Computed values

## MnSnS4 (P2/m), +3% shear strain between [010] and [001]
HSE results
remark: doubtful
calculated bandgap energy: 0.4 eV

## Ag2CuIn (#216)
LAK results
calculated bandgap energy: 0.0 eV

## Ca2In4SO7 (R3m)
DFT-LDA results
remark: doubtful: it includes the strain energy of another functional's geometry
excess enthalpy over a mechanical mixture of Fd-3m CaIn2O4 and Fd-3m CaIn2S4: 40.03 meV atom⁻¹

## ordered Ba0.5Sr0.5AuP (#164)
r²SCAN results
remark: without LO-TO splitting
maximum zone-center phonon frequency (no LO-TO splitting): 193 1/cm